Simulation summary

AgTa₅ (P2/m, #10) was studied in PET-OMat-S (machine-learned potential), where its cell volume per atom equals 18 Å3/atom.
Within rev-vdW-DF2, Pt₂Cu₂Ti (I4/mmm, #139) is found to have a cell volume per atom of 14 Å3/atom.
Within DFT (LDA), AlGa₂BP₄ (P3m1, #156) is found to have a cell volume per atom of 18 Å3/atom.
LiTa₂ (P2₁/m, #11) (under an applied pressure of 10 GPa) was studied in CHGNet 0.3.0 (machine-learned potential) (remark: doubtful: it relaxed to a cell whose proportions differ from the given one's by over 8%), where its cell volume per atom equals 16 Å3/atom.